Calculated properties

[LAK on r2SCAN geometries] InGaZnO4 in a low-density amorphous state at 5.53 g/cm³, Ga atom (bonded to 4 O at 1.83 to 1.90 Å) (the highest in coupling of 4 such), defect-free, quenched sample 2 (remark: such values missed their lab check; a learned potential made the glass): ⁷¹Ga quadrupole coupling C_Q (eQV_zz/h) = 23.2 MHz